DFT results

formula & case & functional & net unpaired spin inside the atomic Voronoi polyhedron [electrons] \\
\hline
Si & Ge$_\text{Si}$–Cr$_\text{i}$ pair, charge +1, spin 5/2, about C2v symmetry, nucleus: Ge with 4 Si at 2.39 to 2.47 Å and 1 Cr at 2.78 Å, part of the defect, 2.78 Å from the atom with the most spin & r2SCAN on HSE06 geometries & 0.050 \\